Calculated properties

r2SCAN meta-GGA gives TlSbO$_{3}$ (No. 163) an electron DOS mass of 1.34 m_0, an effective electron mass m$_{n}$* in the direction of lowest mass of 0.91 m_0, a maximum directional electron effective mass of 4.55 m_0, a CB to CB+1 separation ΔE at the CBM k-point of 0.10 eV, a hole density-of-states effective mass of 0.96 m_0 and a lowest hole effective mass in any crystal direction of 0.51 m_0.
r2SCAN meta-GGA gives NbWHSe$_{4}$ (No. 187) an electron DOS mass of 2.12 m_0, an effective electron mass m$_{n}$* in the direction of lowest mass of 0.63 m_0, a maximum directional electron effective mass of 0.70 m_0, a CB to CB+1 separation ΔE at the CBM k-point of 0.70 eV, a hole density-of-states effective mass of 1.68 m_0 and a lowest hole effective mass in any crystal direction of 1.03 m_0.
r2SCAN meta-GGA predicts that SrCaTiO$_{4}$ (No. 107) has an electron DOS mass of 1.93 m_0, an effective electron mass m$_{n}$* in the direction of lowest mass of 0.44 m_0, a CB to CB+1 separation ΔE at the CBM k-point of 0.85 eV, a hole density-of-states effective mass of 3.39 m_0, a lowest hole effective mass in any crystal direction of 0.98 m_0 and a highest hole effective mass in any crystal direction of 2.29 m_0.
r2SCAN+D4 predicts that LiCuZrI$_{6}$ (No. 143) has an electron DOS mass of 7.54 m_0, a minimum energy separation to the next conduction band for states near the CBM of 0.06 eV, an effective electron mass m$_{n}$* in the direction of lowest mass of 1.61 m_0, a maximum directional electron effective mass of 14.39 m_0, a CB to CB+1 separation ΔE at the CBM k-point of 0.28 eV and a hole density-of-states effective mass of 3.60 m_0.
r2SCAN+rVV10 predicts that InTeCl (No. 14) has an electron DOS mass of 2.59 m_0, an effective electron mass m$_{n}$* in the direction of lowest mass of 0.84 m_0, a maximum directional electron effective mass of 3.24 m_0, a CB to CB+1 separation ΔE at the CBM k-point of 0.13 eV, a hole density-of-states effective mass of 1.98 m_0 and a lowest hole effective mass in any crystal direction of 0.53 m_0.
r2SCAN meta-GGA predicts that Mn$_{3}$GeS$_{4}$ (No. 221) has an electron DOS mass of 0.68 m_0, an effective electron mass m$_{n}$* in the direction of lowest mass of 0.21 m_0, a maximum directional electron effective mass of 0.21 m_0, a CB to CB+1 separation ΔE at the CBM k-point of 0.01 eV, a hole density-of-states effective mass of 0.08 m_0 and a lowest hole effective mass in any crystal direction of 0.09 m_0.
r2SCAN meta-GGA predicts that Rb$_{2}$O$_{2}$ (No. 71) has an electron DOS mass of 1.13 m_0, an effective electron mass m$_{n}$* in the direction of lowest mass of 0.62 m_0, a maximum directional electron effective mass of 0.98 m_0, a CB to CB+1 separation ΔE at the CBM k-point of 2.13 eV, a hole density-of-states effective mass of 2.91 m_0 and a lowest hole effective mass in any crystal direction of 2.24 m_0.
r2SCAN+rVV10 gives InOBr (No. 59) an electron DOS mass of 0.28 m_0, an effective electron mass m$_{n}$* in the direction of lowest mass of 0.25 m_0, a maximum directional electron effective mass of 0.32 m_0, a CB to CB+1 separation ΔE at the CBM k-point of 2.63 eV, a hole density-of-states effective mass of 5.12 m_0 and a lowest hole effective mass in any crystal direction of 0.58 m_0.